Computed values

Within r2SCAN, substitutional cadmium on the sodium site (CdNa) (site 2 of 3) in trigonal AgNaCl2 (P3m1, no. 156) (Cd doping level: 11.1%) is found to have an a of 3.979 Å, a unit cell dimension c of 19.13 Å, an average nearest-neighbor distance at the 6-coordinate dopant site of 2.938 Å and a ΔV_atom/V_atom of 1.351 %.

Within PBEsol, trigonal Pt2Si (P31m, no. 157) is found to have an a of 6.478 Å and a unit cell dimension c of 3.558 Å.

Substitutional arsenic on the phosphorus site (AsP) (site 2 of 2) in hexagonal Mn2P (P-62m, no. 189) (As doping level: 16.7%) was studied in PBE (remark: doubtful), where its a equals 6.093 Å and its unit cell dimension c equals 3.324 Å.

Within PBEsol, a (110) thin film of AuTi (ca. 7 Å thick) is found to have an a of 4.924 Å, a cell parameter along the b axis of 5.421 Å, a mean nearest-neighbour (NN) spacing of 2.680 Å and a distance between the outermost atomic planes of 5.867 Å.

Within PBE, As substituting for Se (next to 4 Pb and 2 Sn) in PbSn4Se5 (I4/mmm) (20% As) is found to have an a of 4.251 Å, a unit cell dimension c of 30.34 Å, an average nearest-neighbor distance at the 6-coordinate dopant site of 2.976 Å and a ΔV_atom/V_atom of -2.613 %.

Substitutional titanium on the tantalum site (TiTa) (site 1 of 3) in monoclinic NbTa3N4O4 (Cm, no. 8) (1-in-12 replacement) was studied in r2SCAN, where its a equals 12.99 Å, its cell parameter along the b axis equals 3.855 Å, its unit cell dimension c equals 6.737 Å, its average nearest-neighbor distance at the 6-coordinate dopant site equals 2.030 Å and its ΔV_atom/V_atom equals -0.454 %.

Within PBE, As substituting for S in CdZnSeS (Pmm2) (1 in 8) is found to have an a of 4.085 Å, a cell parameter along the b axis of 4.128 Å, a unit cell dimension c of 5.896 Å, an average nearest-neighbor distance at the 4-coordinate dopant site of 2.519 Å and a ΔV_atom/V_atom of 0.777 %.

BiSbSeTe2 (R3m) was studied in PBE+D3(BJ), where its a equals 4.243 Å, its unit cell dimension c equals 29.39 Å, its calculated density equals 7.229 g/cm³, its mean nearest-neighbour (NN) spacing equals 3.017 Å and its average interlayer distance d equals 9.796 Å.